| Compound | Case | Functional | Remark | Result |
|---|---|---|---|---|
| MoO₂F* → MoOF* + O* on Mo(110) | - | RPBE//rev-vdW-DF2 | - | transition-state energy relative to the adsorbed reactant 0.20 eV |
| wurtzite Al₀.₆₇Sc₀.₃₃N with 2.08% B on the cation sublattice | stress-free, one quasi-random Al31Sc16BN48 cell, single domain | r2SCAN+rVV10 | not checked against measurements | second-order elastic constant C11 308 GPa; second-order elastic constant C12 150 GPa; second-order elastic constant C13 134 GPa; second-order elastic constant C33 208 GPa; second-order elastic constant C44 104 GPa |